DFT results

| Crystal | Symmetry | Functional | Remark | Result |
|---|---|---|---|---|
| Ge3F8 | P21/c | r2SCAN and r2SCAN+rVV10 | - | highest polar LO phonon frequency 680 cm-1 |
| Sn2SeS3 | Cm | r2SCAN + spin-orbit coupling | The undoped crystal's own electrons and holes change the coefficient by 10 μV/K or more up to 10¹⁸ per cm³ at 900 K, and the second set's often at heavier doping and lower temperature too. Those values hang on the gap, and on giving electrons and holes the same relaxation time. r2SCAN usually makes a gap too narrow. HSE06 gives these bands a gap of 1.79 eV | undoped Seebeck coefficient at 900 K in the density-of-states scattering model -716 μV K⁻¹ |